With r2SCAN on HSE06 geometries, we obtain for the Mo<sub>Ge</sub> defect in diamond-cubic germanium in No. 227 (at the measured lattice, charge 0, spin 1, about Td symmetry, nucleus: Ge with 4 Ge at 2.45 Å, 4.03 Å from the atom with the most spin, mean of 12 alike) (remark: the isotropic part lacks core polarization) an isotropic hyperfine coupling A<sub>iso</sub> of the ⁷³Ge nucleus of -6.31 MHz and a ⁷³Ge anisotropic hf coupling A<sub>aniso</sub> (A∥ = A<sub>iso</sub> + 2A_aniso) of -0.39 MHz. Calculations on an ordered monolayer of the carboxylic acid C9H18O2 (R-COOH → RCOO* + ½ H2, R = octyl) on bare Rh(111) surface (5.36 molecules per nm², 1 per cell) with r2SCAN+rVV10 on rev-vdW-DF2 geometries (remark: not checked against measurements) yield a reaction energy per molecule relative to the uncoated surface and gas-phase molecules (negative = favorable) of -1.59 eV and a work function of the bare surface of 5.25 eV. Calculations on an ordered monolayer of the carboxylic acid C12H22O2 (R-COOH → RCOO* + ½ H2, R = undec-10-enyl) on bare W(110) (3.54 molecules per nm², 1 per cell) with optB88-vdW on rev-vdW-DF2 geometries (remark: not checked against measurements; a carboxylate has bent over, and binds through its carbon too) yield a reaction energy per molecule relative to the uncoated surface and gas-phase molecules (negative = favorable) of -3.48 eV. With r2SCAN+rVV10//rev-vdW-DF2, we obtain for the reaction Si2H6* → SiH3SiH2* + H* on Si-terminated tetragonal MoSi2(112) precovered with 3.6 (Cp) per nm² (1.65 nm² cell) (remark: the same calculation in rev-vdW-DF2 missed its lab check on clean surfaces' barriers; the layer rearranges into a higher form than its reference, and a lower one may exist; the search may have missed a lower arrangement of the layer; the clean surface's cell may differ in width; it binds differently on the clean surface) an E<sub>TS</sub>(covered) − E<sub>TS</sub>(clean), both relative to the gas phase of 0.82 eV.